First-principles data

According to r²SCAN+rVV10, a C atom (bonded to 3 H and Ga; one of 3 alike) of intact adsorbed GaMe3 on hydroxylated (001) face of anatase-phase TiO2 bearing 4.7 terminal OH groups per square nanometer (areal coverage of 0.78 per square nanometer) (remark: the real surface's full reconstruction is left out) has a smallest bonded C–H distance of 1.09 Å, a C-H bond length (max) of 1.10 Å, a carbon–gallium bond length of 1.98 Å and a perpendicular height above the outermost heavy atom of the adsorbate-free substrate of 2.6 Å. At the r²SCAN+rVV10 level, a C atom (bonded to 3 H, and to Si of the surface) of intact adsorbed CH3 on clean C54-TiSi2(001) (areal coverage of 0.64 per square nanometer) (remark: the thin slab distorts; the surface is metastable, as it has a lower form) shows a smallest bonded C–H distance of 1.09 Å, a C-H bond length (max) of 1.12 Å, a distance from adsorbate C to the bonded surface Si atom of 1.95 Å and a perpendicular height above the outermost heavy atom of the adsorbate-free substrate of 1.9 Å.